Within HSE06, Nb on Zr's site in monoclinic ZrO2 (space group P21/c) (charge 0, spin 1/2, about C1 symmetry, nucleus: Zr with 7 O at 2.04 to 2.28 Å, 3.32 Å from the atom with the most spin) (remark: hardly checked against measurements for such a metal; the isotropic part lacks core polarization) is found to have a ⁹¹Zr anisotropic hyperfine coupling constant b (A∥ = a + 2b) of -0.41 MHz.
Al on Hf's site next to interstitial H in HfZrO4 (space group Pc) (polar orthorhombic phase, Hf and Zr in alternate (001) planes, charge +1, spin 1/2, about C1 symmetry, nucleus: Zr with 7 O at 2.04 to 2.29 Å, 2.28 Å from the atom with the most spin) was studied in DD-PBE0 on HSE06 geometries (remark: a lower, rearranged state exists; the isotropic part lacks core polarization), where its ⁹¹Zr anisotropic hyperfine coupling constant b (A∥ = a + 2b) equals -0.19 MHz.